DFT results

TaNbC (P3m1), vanadium replacing Nb, with 25% vanadium by DFT-PBEsol → density of states within about 0.4 eV of the Fermi level 0.412 states/eV per atom
Sr3TaGa2O9 (P-3m1) by vdW-DF3-opt1 → density of states within about 0.4 eV of the Fermi level 0.454 states/eV per atom
SrMg2AuGa (I4mm), neutral Au on the Ga site, 25-atom host supercell by optB88-vdW → density of states within about 0.4 eV of the Fermi level 0.542 states/eV per atom
Zr4Ir4Cu4AlGa3 (P-43m) by DFT-PBEsol → density of states within about 0.4 eV of the Fermi level 0.611 states/eV per atom, energy of mixing from ZrIrCuAl and ZrIrCuGa in the F-43m structure -0.889 meV/atom
Mg6Si3Ge (Amm2) by DFT-PBEsol → density of states within about 0.4 eV of the Fermi level 0.292 states/eV per atom, energy of mixing from Mg3Si2 and Mg3Ge2 in the P4/mbm structure 1.933 meV/atom
TiMo2Si2C5 (R3m), In replacing Ti, 1 in every 4 substituted by DFT-PBEsol → density of states within about 0.4 eV of the Fermi level 0.366 states/eV per atom
Mo3MnRu2 (P4/mmm) by r²SCAN+rVV10 → density of states within about 0.4 eV of the Fermi level 0.843 states/eV per atom, spin polarisation near the Fermi level 0.29 %, largest spin moment on one atom 3.427 μB
Y5SnSe4 (I4/m), Te replacing Se, 1 in every 12 substituted by HISS → density of states within about 0.4 eV of the Fermi level 0.350 states/eV per atom
HfNb2AlC2 (P63/mmc), neutral Hf vacancy, 48-atom host supercell by DFT (r2SCAN) → density of states within about 0.4 eV of the Fermi level 0.284 states/eV per atom
Mo4AlGeC2 (P-6m2) by LAK → density of states within about 0.4 eV of the Fermi level 0.549 states/eV per atom
MgGa12 (Im-3), neutral Ga on the Mg site, 52-atom host supercell by hybrid DFT (HSE06) → density of states within about 0.4 eV of the Fermi level 0.356 states/eV per atom
TaW (P-1) by DFT (LDA) → density of states within about 0.4 eV of the Fermi level 0.710 states/eV per atom
beta-WB (Cmcm), P replacing B, with 12.5% phosphorus by r²SCAN+SOC → density of states within about 0.4 eV of the Fermi level 0.354 states/eV per atom
ScPtAl (Pnma), neutral Sc-on-Pt antisite, 24-atom cell by MS-B86bl → density of states within about 0.4 eV of the Fermi level 0.576 states/eV per atom
BaZrP2 (R-3m), neutral Ba vacancy, 28-atom host supercell by DFT (LDA) → density of states within about 0.4 eV of the Fermi level 0.373 states/eV per atom
TaNi2AlGe2 (I4mm) by DFT (LDA) → density of states within about 0.4 eV of the Fermi level 0.414 states/eV per atom
NbPdGe (P-62m), neutral Nb on the Pd site, 27-atom host supercell by MGGAC → density of states within about 0.4 eV of the Fermi level 0.601 states/eV per atom
Co2Pd7Ni5 (P3m1) by hybrid DFT (HSE06) (remark: doubtful: the cell isn't fully relaxed) → density of states within about 0.4 eV of the Fermi level 0.532 states/eV per atom, spin polarisation near the Fermi level -52.48 %, largest spin moment on one atom 2.149 μB
Mg2ScCu (P4mm), Zn replacing Mg (4-fold site), with 5% zinc by DFT-PBEsol → density of states within about 0.4 eV of the Fermi level 0.654 states/eV per atom
Pd2AuGa2 (P4/mbm) by DFT-PBEsol → density of states within about 0.4 eV of the Fermi level 0.305 states/eV per atom
Ti4SnPN2 (P-6m2), Zr substituting for Ti (site 2 of 2), 1 in 16 by DFT (r2SCAN) → density of states within about 0.4 eV of the Fermi level 0.508 states/eV per atom
LaIrAl (Pnma) by rMS-RPBEl → density of states within about 0.4 eV of the Fermi level 0.595 states/eV per atom
VAgGa (P4/nmm), Cr substituting for V, 1 in 8 by DFT (r2SCAN) → density of states within about 0.4 eV of the Fermi level 0.450 states/eV per atom
Mg2Sc2Pd3Pt9 (I4/mmm) by HSEsol → density of states within about 0.4 eV of the Fermi level 0.625 states/eV per atom, energy of mixing from MgScPd6 and MgScPt6 in the P4/mmm structure 7.365 meV/atom